Crystal	Case	Theory	Remark	Initial-state chemical shift of the O 1s binding energy from its mean in the defect-free film [eV]	Initial-state O 1s core-level shift (CLS) from the same atom's binding energy in the pristine structure [eV]
a-InGaO (In:Ga = 1:5)	O atom (bonded to 1 In and 2 Ga; 2.88 Å from the defect) at an O vacancy (charge 0; the missing O was bonded to 1 In and 2 Ga; nearest metals Ga at 1.4 Å, In at 1.7 Å, Ga at 2.6 Å, Ga at 3.5 Å and Ga at 3.5 Å)	r2SCAN	not checked against measurements; a learned potential made the glass; includes a lasting rearrangement of the glass; with the core hole its sign may differ	-0.07	-0.30
a-GaZnO (Ga:Zn = 5:1)	O atom (bonded to 2 Ga and 1 Zn; 1.44 Å from the defect) at interstitial H (charge -1; as a hydroxyl; nearest metals Ga at 2.3 Å, Ga at 2.4 Å, Ga at 2.6 Å, Ga at 2.7 Å and Zn at 3.1 Å)	r2SCAN	not checked against measurements; a learned potential made the glass; metals trap two of the electrons; without the cell's charged background, about 0.2 eV higher per unit of positive charge; with the core hole its sign may differ	-0.31	0.08
amorphous Ga-Zn oxide (Ga:Zn = 2:1)	O atom (bonded to 2 Ga and 1 Zn; 3.53 Å from the defect) at interstitial H (charge -1; as a hydroxyl; nearest metals Zn at 2.3 Å, Ga at 2.4 Å, Zn at 2.9 Å, Ga at 2.9 Å and Ga at 3.1 Å)	r2SCAN	not checked against measurements; a learned potential made the glass; metals trap two of the electrons; includes a lasting rearrangement of the glass; without the cell's charged background, about 0.2 eV higher per unit of positive charge; with the core hole its sign may differ	0.54	-0.26
non-crystalline In–Ga–Zn oxide with [In]:[Ga]:[Zn] = 2:1:3	O atom (bonded to 3 In and 1 Zn; 3.06 Å from the defect) at an O vacancy holding one H (charge -1; as H on metal; the missing O was bonded to 2 In and 2 Zn; nearest metals In at 2.2 Å, In at 2.3 Å, Zn at 2.4 Å, Ga at 2.9 Å and Zn at 3.0 Å)	r2SCAN	not checked against measurements; a learned potential made the glass; it may ionize in a larger cell; metals trap two of the electrons, and in HSE06 such forms are almost never as stable as charge +1; without the cell's charged background, about 0.2 eV higher per unit of positive charge; with the core hole its sign may differ	-0.06	-0.01